First-principles data

Calculations on the aqueous cleavage of the Si-Ge bond of Si(OH)-Ge at a corner of a ten-atom cage cut from silicon and capped with H, as on a (111) face, with Si elsewhere (a cluster model of SiGe) by HF (3 further explicit waters, etchant at 1 mol/L, associative path) with r2SCAN-D4/SMD//B3LYP-D4 (remark: this method missed its lab check; rough, as its top isn't a saddle; ωB97M-V's barriers for Ge and SiGe are far above those from measured etch rates) yield a ΔG‡(25 °C, largest rise from reactants or any earlier minimum) of 62.6 kJ mol⁻¹ and a log10 of the pseudo-first-order Eyring rate constant per bond in s⁻¹ at 25 °C and 1 mol/L etchant of 1.8.

Calculations on the aqueous cleavage of the Ge-Si bond of Ge(OH)-Si at a corner of a ten-atom cage cut from silicon and capped with H, as on a (111) face, with Si elsewhere (a cluster model of SiGe) by water (3 further explicit waters, in pure water, direct path with no adduct) with r2SCAN-D4/SMD//B3LYP-D4 (remark: this method missed its lab check; ωB97M-V's barriers for Ge and SiGe are far above those from measured etch rates) yield a ΔG‡(25 °C, largest rise from reactants or any earlier minimum) of 141.9 kJ mol⁻¹ and a log10 of the pseudo-first-order Eyring rate constant per bond in s⁻¹ at 25 °C in pure water of -12.1.

With PBE0-D3(BJ)/SMD//B3LYP-D4, we obtain for the reaction of H3PO4 with In(OH)2(H2O)–NH2 (model compound for InN) that cleaves the In–N linkage in aqueous solution (with 3 more explicit water molecules and 1 mol dm⁻³ etchant, entering group attaches to the metal first, not the most favourable route found) (remark: this method missed its lab check; the metal has fewer neighbors than in many solids, so may react far more easily than its film; the metal may hold too few waters; ωB97M-V's barriers on metals are below measured ones) a ΔG‡(25 °C, largest rise from reactants or any earlier minimum) of 67.8 kJ mol⁻¹.

With PBE0-D3(BJ)/SMD//B3LYP-D4, we obtain for the reaction of H3O⁺(aq) with the Al2O3 model cluster AlCl2(H2O)-OAl(OH)2(H2O) that hydrolyzes the Al–O bond (reactants plus 3 explicit H2O, etchant conc. 1 M, hydrolysis route) (remark: this method missed its lab check; the metal has fewer neighbors than in many solids, so may react far more easily than its film; the metal may hold too few waters; ωB97M-V's barriers on metals are below measured ones; forms with a further bridge, which can be much lower, were left out) a ΔG‡(25 °C, largest rise from reactants or any earlier minimum) of 30.1 kJ mol⁻¹ and a log10 of the pseudo-first-order Eyring rate constant per bond in s⁻¹ at 25 °C and 1 mol/L etchant of 7.5.

Calculations on the aqueous oxidation of the Ge-Ge bond of Ge(OGeH3)(GeH3)2-GeH3 (a cluster model of germanium under its native oxide) by H2O2 (extra explicit H2O: 3, etchant: 1 mol/L, mechanism: one-step oxidation) with ωB97M-V/C-PCM//B3LYP-D4 (remark: this method missed its lab check; ωB97M-V's barriers for Ge and SiGe are far above those from measured etch rates) yield a ΔG‡(25 °C, largest rise from reactants or any earlier minimum) of 152.4 kJ mol⁻¹ and a log10 of the pseudo-first-order Eyring rate constant per bond in s⁻¹ at 25 °C and 1 mol/L etchant of -13.9.

Calculations on the aqueous cleavage of the Si-H bond of Si(OH)-H on an edge of a ten-atom cage cut from silicon and capped with H, as on a (100) face (a cluster model of silicon) by NH2O⁻ (3 further explicit waters, etchant at 1 mol/L, associative path) with r2SCAN-D4/SMD//B3LYP-D4 (remark: this method missed its lab check) yield a ΔG‡(25 °C, largest rise from reactants or any earlier minimum) of 47.7 kJ mol⁻¹ and a log10 of the pseudo-first-order Eyring rate constant per bond in s⁻¹ at 25 °C and 1 mol/L etchant of 4.4.

With ωB97M-V/SMD//B3LYP-D4, we obtain for the aqueous oxidation of the Si-Ge bond of Si(GeH3)(OH)2-GeH3 (a cluster model of SiGe) by HO2⁻ (4 further explicit waters, etchant at 1 mol/L, multistep oxidation) (remark: this method missed its lab check; ωB97M-V's barriers for Ge and SiGe are far above those from measured etch rates) a ΔG‡(25 °C, largest rise from reactants or any earlier minimum) of 35.1 kJ mol⁻¹, a log10 of the pseudo-first-order Eyring rate constant per bond in s⁻¹ at 25 °C and 1 mol/L etchant of 6.6 and a base-10 logarithm of the second-order rate constant per bond in L/(mol·s) from the Eyring equation at 25 °C and infinite dilution of 9.4.

Calculations on aqueous Si–N bond breaking in Si(NH2)F2–N(SiH3)2 (model cluster for silicon nitride) by the HO2⁻ ion without breaking its O–O bond (microsolvated by 3 extra waters, 1 mol/L etchant, associative route, not the most favorable path found) with LC-ωPBE-D3(BJ)/SMD//B3LYP-D4 (remark: this method missed its lab check; rough, as a constrained structure stands in for a saddle; ωB97M-V's Si-N barriers are far below those from measured etch rates) yield a ΔG‡(25 °C, largest rise from reactants or any earlier minimum) of 49.8 kJ mol⁻¹.

Calculations on the aqueous cleavage of the Si-Si bond of SiF3-Si(OH)3 (a cluster model of silicon) by water (3 further explicit waters, in pure water, associative path) with r2SCAN-D4/SMD//B3LYP-D4 (remark: this method missed its lab check) yield a ΔG‡(25 °C, largest rise from reactants or any earlier minimum) of 90.5 kJ mol⁻¹ and a log10 of the pseudo-first-order Eyring rate constant per bond in s⁻¹ at 25 °C in pure water of -3.1.

Calculations on Si–O bond cleavage in SiH3-OH via acid hydrolysis with H3O⁺ in water (1 M etchant, 3 more waters treated explicitly, associative channel) with ωB97M-V/C-PCM//B3LYP-D4 (remark: this method missed its lab check; probably too high, as the hydronium must stay beside the bond) yield a ΔG‡(25 °C, largest rise from reactants or any earlier minimum) of 41.3 kJ mol⁻¹ and a log10 of the pseudo-first-order Eyring rate constant per bond in s⁻¹ at 25 °C and 1 mol/L etchant of 5.6.

Calculations on the aqueous cleavage of the Si-Si bond of SiH2(SiH3)-SiH3 (a cluster model of silicon) by F⁻ (6 further explicit waters, etchant at 1 mol/L, an alternative to the lowest path found, associative path) with ωB97M-V/SMD//B3LYP-D4 (remark: this method missed its lab check; rough, as a constrained structure stands in for a saddle) yield a ΔG‡(25 °C, largest rise from reactants or any earlier minimum) of 103.0 kJ mol⁻¹.

With ωB97M-V/SMD//B3LYP-D4, we obtain for the cleavage by aqueous H3PO4 of the Ge–N bond in a GeF3-NHGe(OH)3 cluster modeling the oxidized surface of germanium nitride (1 M etchant, 3 more waters treated explicitly, associative channel) (remark: this method missed its lab check) a ΔG‡(25 °C, largest rise from reactants or any earlier minimum) of 61.2 kJ mol⁻¹ and a log10 of the pseudo-first-order Eyring rate constant per bond in s⁻¹ at 25 °C and 1 mol/L etchant of 2.1.

With LC-ωPBE-D3(BJ)/SMD//B3LYP-D4, we obtain for the rupture of the Si–N linkage of Si(OH)2F-NHSiH3, a molecular model of silicon nitride, by HF together with H3PO4 in aqueous medium (3 extra explicit H2O, [preassociated etchant] = 1 M, associative mechanism) (remark: this method missed its lab check; ωB97M-V's Si-N barriers are far below those from measured etch rates) a ΔG‡(25 °C, largest rise from reactants or any earlier minimum) of 46.9 kJ mol⁻¹ and a base-10 logarithm of the per-bond Eyring rate in s⁻¹ at 25 °C and a pre-associated etchant concentration of 1 mol L⁻¹ of 4.6.

With DLPNO-CCSD(T)/CBS//B3LYP-D4 plus ωB97M-V/SMD solvation, we obtain for the aqueous cleavage of the Si-Si bond of SiHF2-SiH3 (a cluster model of silicon) by HF2⁻ with NH4⁺ (3 further explicit waters, etchant at 1 mol/L, its parts already together, associative path) (remark: this method missed its lab check) a ΔG‡(25 °C, largest rise from reactants or any earlier minimum) of 75.0 kJ mol⁻¹ and a base-10 logarithm of the per-bond Eyring rate in s⁻¹ at 25 °C and a pre-associated etchant concentration of 1 mol L⁻¹ of -0.4.

With r2SCAN-D4/SMD//B3LYP-D4, we obtain for the oxidation of the Si–H bond in the silicon cluster model Si(SiH3)2F–H by ClO⁻ in aqueous solution (reactants plus 3 explicit H2O, etchant conc. 1 M, multistep oxidative route) (remark: this method missed its lab check; only the oxidant's O transfer was searched, and its Cl transfer may be much faster) a ΔG‡(25 °C, largest rise from reactants or any earlier minimum) of 36.6 kJ mol⁻¹ and a log10 of the pseudo-first-order Eyring rate constant per bond in s⁻¹ at 25 °C and 1 mol/L etchant of 6.4.

With ωB97M-V/SMD//B3LYP-D4, we obtain for the splitting of the silicon model compound SiF3-SiH2F at the Si-Si bond by the OH⁻ anion in water (1 M etchant, 3 more waters treated explicitly, associative channel) (remark: this method missed its lab check) a ΔG‡(25 °C, largest rise from reactants or any earlier minimum) of 76.4 kJ mol⁻¹ and a log10 of the pseudo-first-order Eyring rate constant per bond in s⁻¹ at 25 °C and 1 mol/L etchant of -0.6.

With PBE0-D3(BJ)/SMD//B3LYP-D4, we obtain for aqueous-phase scission of the silicon–oxygen bond in Si(OH)F2-OSiH3 (a molecular model for SiO2) by the OH⁻ ion (1 extra explicit H2O, 1 M etchant, associative mechanism) (remark: this method missed its lab check; with so few waters the barrier may be far off) a ΔG‡(25 °C, largest rise from reactants or any earlier minimum) of 59.0 kJ mol⁻¹ and a log10 of the pseudo-first-order Eyring rate constant per bond in s⁻¹ at 25 °C and 1 mol/L etchant of 2.5.

Calculations on the oxidation of GeH2F–SiH3 (SiGe model cluster) at the Ge–Si bond by CH3COOOH(aq) (reactants plus 3 explicit H2O, etchant conc. 1 M, multistep oxidative route) with ωB97M-V/C-PCM//B3LYP-D4 (remark: this method missed its lab check; ωB97M-V's barriers for Ge and SiGe are far above those from measured etch rates) yield a ΔG‡(25 °C, largest rise from reactants or any earlier minimum) of 95.3 kJ mol⁻¹ and a log10 of the pseudo-first-order Eyring rate constant per bond in s⁻¹ at 25 °C and 1 mol/L etchant of -3.9.

With ωB97M-V/C-PCM//B3LYP-D4, we obtain for the aqueous cleavage of the Si-O bond of Si(OSiH3)2(O⁻)-OSiH3 (a cluster model of SiO2 in an alkali) by HF with H3O⁺ (3 further explicit waters, etchant at 1 mol/L, its parts already together, associative path) (remark: this method missed its lab check) a ΔG‡(25 °C, largest rise from reactants or any earlier minimum) of 44.0 kJ mol⁻¹ and a base-10 logarithm of the per-bond Eyring rate in s⁻¹ at 25 °C and a pre-associated etchant concentration of 1 mol L⁻¹ of 5.1.

Calculations on the aqueous cleavage of the Si-O bond of Si(OH)3-OPO(OH)2 (a cluster model of phosphosilicate glass) by HF with HCl (3 extra explicit H2O, [preassociated etchant] = 1 M, associative mechanism) with r2SCAN-D4/SMD//B3LYP-D4 (remark: this method missed its lab check) yield a ΔG‡(25 °C, largest rise from reactants or any earlier minimum) of 39.1 kJ mol⁻¹ and a base-10 logarithm of the per-bond Eyring rate in s⁻¹ at 25 °C and a pre-associated etchant concentration of 1 mol L⁻¹ of 5.9.

With LC-ωPBE-D3(BJ)/SMD//B3LYP-D4, we obtain for hydrolytic Si–O scission aided by H3PO4(aq) in the Si(CH3)(OH)2-OH cluster representing a low-k SiCOH dielectric (1 M etchant, 3 more waters treated explicitly, associative channel) (remark: this method missed its lab check) a ΔG‡(25 °C, largest rise from reactants or any earlier minimum) of 81.3 kJ mol⁻¹ and a log10 of the pseudo-first-order Eyring rate constant per bond in s⁻¹ at 25 °C and 1 mol/L etchant of -1.4.

With LC-ωPBE-D3(BJ)/SMD//B3LYP-D4, we obtain for the aqueous cleavage of the Si-O bond of Si(OH)F2-OH by F⁻ with NH4⁺ (explicit solvation by 3 extra waters, 1 molar etchant in preassociated form, associative channel, distinct from the lowest channel identified) (remark: this method missed its lab check) a ΔG‡(25 °C, largest rise from reactants or any earlier minimum) of 63.8 kJ mol⁻¹.

With LC-ωPBE-D3(BJ)/SMD//B3LYP-D4, we obtain for aqueous-phase scission of the tin–oxygen bond in Sn(OH)3-OSn(OH)3 (a molecular model for SnO2) by the HF2⁻ ion (with 2 more explicit water molecules and 1 mol dm⁻³ etchant, entering group attaches to the metal first, not the most favourable route found) (remark: this method missed its lab check; the metal has fewer neighbors than in many solids, so may react far more easily than its film; the metal may hold too few waters; ωB97M-V's barriers on metals are below measured ones; forms with a further bridge, which can be much lower, were left out) a ΔG‡(25 °C, largest rise from reactants or any earlier minimum) of 56.0 kJ mol⁻¹.

With ωB97M-V/C-PCM//B3LYP-D4, we obtain for the reaction SiF3-OZr(OH)3 + H2O (aqueous Si–O cleavage, Zr silicate cluster model) (associative pathway in pure water, 3 extra explicit H2O) (remark: this method missed its lab check; the metal has fewer neighbors than in many solids, so may react far more easily than its film; the metal may hold too few waters; forms with a further bridge, which can be much lower, were left out) a ΔG‡(25 °C, largest rise from reactants or any earlier minimum) of 46.9 kJ mol⁻¹ and a log10 of the pseudo-first-order Eyring rate constant per bond in s⁻¹ at 25 °C in pure water of 4.6.

Calculations on the oxidative attack of H2O2 on the In–As bond of the In(OH)2(H2O)–AsH2 cluster model of InAs in water (reactants plus 4 explicit H2O, etchant conc. 1 M, multistep oxidative route) with ωB97M-V/SMD//B3LYP-D4 (remark: this method missed its lab check; B3LYP-D4 and ωB97M-V disagree, so the saddle may be misplaced; probably too high, as this functional overestimates saddles with a long O-O bond; the metal has fewer neighbors than in many solids, so may react far more easily than its film; the metal may hold too few waters; ωB97M-V's barriers on metals are below measured ones) yield a ΔG‡(25 °C, largest rise from reactants or any earlier minimum) of 123.7 kJ mol⁻¹ and a log10 of the pseudo-first-order Eyring rate constant per bond in s⁻¹ at 25 °C and 1 mol/L etchant of -8.9.

Calculations on the aqueous cleavage of the Si-O bond of Si(OH)2F-OH by two HF (3 further explicit waters, etchant at 1 mol/L, its parts already together, associative path) with PBE0-D3(BJ)/SMD//B3LYP-D4 (remark: this method missed its lab check) yield a ΔG‡(25 °C, largest rise from reactants or any earlier minimum) of 46.5 kJ mol⁻¹ and a base-10 logarithm of the per-bond Eyring rate in s⁻¹ at 25 °C and a pre-associated etchant concentration of 1 mol L⁻¹ of 4.6.

With ωB97M-V/SMD//B3LYP-D4, we obtain for the reaction in which HO2⁻ in water oxidizes the silicon–silicon bond of the Si model cluster Si(OH)3-SiH2F (reactants plus 3 explicit H2O, etchant conc. 1 M, multistep oxidative route) (remark: this method missed its lab check) a ΔG‡(25 °C, largest rise from reactants or any earlier minimum) of 33.5 kJ mol⁻¹ and a log10 of the pseudo-first-order Eyring rate constant per bond in s⁻¹ at 25 °C and 1 mol/L etchant of 6.9.

Calculations on the reaction of F⁻ with the Si(SiH3)3–Br cluster model of halogen-etched Si that breaks the Si–Br bond in water (1 extra explicit H2O, 1 M etchant, associative mechanism) with PBE0-D3(BJ)/SMD//B3LYP-D4 (remark: this method missed its lab check; rough, as its top isn't a saddle; with so few waters the barrier may be far off) yield a ΔG‡(25 °C, largest rise from reactants or any earlier minimum) of 28.8 kJ mol⁻¹ and a log10 of the pseudo-first-order Eyring rate constant per bond in s⁻¹ at 25 °C and 1 mol/L etchant of 7.7.

With ωB97M-V/C-PCM//B3LYP-D4, we obtain for the Al–O cleavage reaction Al(OH)2(H2O)–OSi(OH)3 + H2O2 in water (aluminum silicate cluster model, O–O bond unbroken) (3 additional explicit waters, etchant concentration 1 mol/L, via initial coordination of the entering group to the metal) (remark: this method missed its lab check; the metal has fewer neighbors than in many solids, so may react far more easily than its film; the metal may hold too few waters; ωB97M-V's barriers on metals are below measured ones; forms with a further bridge, which can be much lower, were left out) a ΔG‡(25 °C, largest rise from reactants or any earlier minimum) of 50.8 kJ mol⁻¹ and a log10 of the pseudo-first-order Eyring rate constant per bond in s⁻¹ at 25 °C and 1 mol/L etchant of 3.9.

Calculations on the aqueous cleavage of the Si-O bond of SiF3-OSi(OH)3 (a cluster model of SiO2) by H3PO4 (6 further explicit waters, etchant at 1 mol/L, associative path) with r2SCAN-D4/SMD//B3LYP-D4 (remark: this method missed its lab check; a lower path may exist) yield a ΔG‡(25 °C, largest rise from reactants or any earlier minimum) of 33.5 kJ mol⁻¹ and a log10 of the pseudo-first-order Eyring rate constant per bond in s⁻¹ at 25 °C and 1 mol/L etchant of 6.9.

Calculations on the aqueous cleavage of the Si-O bond of Si-OH at a corner of the cube Si8O12, whose other corners bear H (a cluster model of SiO2) by water (helped by H3PO4) (3 further explicit waters, etchant at 1 mol/L, associative path) with LC-ωPBE-D3(BJ)/SMD//B3LYP-D4 (remark: this method missed its lab check) yield a ΔG‡(25 °C, largest rise from reactants or any earlier minimum) of 78.7 kJ mol⁻¹ and a log10 of the pseudo-first-order Eyring rate constant per bond in s⁻¹ at 25 °C and 1 mol/L etchant of -1.0.

Calculations on the aqueous cleavage of the Si-Si bond of Si(OH)3-SiH2PH2 (a cluster model of phosphorus-doped silicon) by F⁻ (microsolvated by 3 extra waters, 1 mol/L etchant, associative route, not the most favorable path found) with ωB97M-V/SMD//B3LYP-D4 (remark: this method missed its lab check) yield a ΔG‡(25 °C, largest rise from reactants or any earlier minimum) of 46.2 kJ mol⁻¹.